First-principles data

W5Mo4 (space group I4/mmm), +1.5% [110] uniaxial strain by r2SCAN -> unit cell dimension a 9.537 Å, c 3.157 Å, volumetric mass density 15.07 g/cm3, nearest-neighbor distance averaged over all atoms 2.727 Å, distance from tungsten to the closest atom in its first coordination shell 2.727 Å, maximum distance from W to its first-shell neighbors 2.766 Å
Ti3Co7 (space group C2/m) by MACE-MPA-0 (machine-learned potential) -> volume 12.0 A^3/atom
PbSrTi2O6 (space group P4/mmm) by PBEsol (remark: doubtful) -> hole effective mass (harmonic mean over directions) 1.391 m_e
Pd4Ag2MgZn (space group P4/mmm) by optB86b-vdW -> D(E) averaged from about 0.2 eV below to about 0.2 eV above EF 0.271 states/eV per atom